{"formula": "YZn₅", "sg": "P6/mmm", "xc": "r2SCAN meta-GGA", "wavelength (dip in reflectance) [nm]": 480, "reflectance (dip in reflectance) [%]": 50}
{"formula": "Hf₂ZnC", "sg": "R3m", "xc": "r2SCAN meta-GGA", "wavelength (dip in reflectance) [nm]": 420, "reflectance (dip in reflectance) [%]": 33}
{"formula": "HfPtAu", "sg": "I4mm", "xc": "r2SCAN meta-GGA", "wavelength (dip in reflectance) [nm]": 630, "reflectance (dip in reflectance) [%]": 34}
{"formula": "Sr3Zn4Ga2", "sg": "C2/m", "xc": "r2SCAN meta-GGA", "wavelength (dip in reflectance) [nm]": 430, "reflectance (dip in reflectance) [%]": 25}
{"formula": "Ba₂InSn₃", "sg": "Fmmm", "xc": "r2SCAN meta-GGA", "wavelength (dip in reflectance) [nm]": 480, "reflectance (dip in reflectance) [%]": 42}
{"formula": "La5Y3P8", "sg": "R-3m", "xc": "r2SCAN+rVV10", "wavelength (dip in reflectance) [nm]": 490, "reflectance (dip in reflectance) [%]": 31}
{"formula": "CsMo₃Se₃", "sg": "P6₃/m", "xc": "r2SCAN+rVV10", "wavelength (dip in reflectance) [nm]": 400, "reflectance (dip in reflectance) [%]": 37}
{"formula": "Pt2S3", "sg": "R-3m", "xc": "r2SCAN+rVV10", "wavelength (dip in reflectance) [nm]": 720, "reflectance (dip in reflectance) [%]": 46}